First-principles data

Compound  Space group  System  Functional  Remark  Result
ZnGaInO4  P2/m, #10  Zn self-interstitial, Ga and Zn ordered in rows, charge +2, on the In site with 6 O at 2.17 to 2.23 Å, atom: O with 2 Zn at 1.94 to 2.13 Å and 2 In at 2.19 Å, 1.9 Å from the defect  r²SCAN  metastable, as the same atoms form a lower defect  ground-state Bader charge of O -1.27 e; O Bader charge variation ΔQ with respect to the perfect lattice 0.01 e
gaseous nitric acid (HNO3)  -  O atom (bonded to N; one of 2 alike), isolated molecule  r²SCAN on r²SCAN+rVV10 geometries  -  Bader charge on O in the ground state -0.43 e; final-state Bader charge of O, including the core-hole charge -0.26 e
monoclinic HfO2  P2_1/c, #14  Al incorporated on the Hf sublattice, charge -1, atom: O with 3 Hf at 2.05 to 2.10 Å, 2.8 Å from the defect  r²SCAN  -  ground-state Bader charge of O -1.31 e; O Bader charge variation ΔQ with respect to the perfect lattice 0.04 e
sapphire (Al2O3)  -  O-Si pair (O_i–Si_Al), charge +1, atom: O with 1 O at 1.42 Å, 1 Si at 1.65 Å and 1 Al at 2.19 Å, part of the defect  r²SCAN  -  ground-state Bader charge of O -0.83 e; O Bader charge variation ΔQ with respect to the perfect lattice 0.84 e